DFT results

With DFT-HSE06, we obtain for BaSn(BO3)2 (R-3) a calculated least direct gap of 6.03 eV, a calculated band gap with spin-orbit coupling of 5.73 eV, a density of 4.80 g/cm³ and an energy above competing phases of -17 meV/atom.
With r²SCAN+U, we obtain for Sr2CoPdO4 (Pm) a formation energy of -1.98 eV/atom.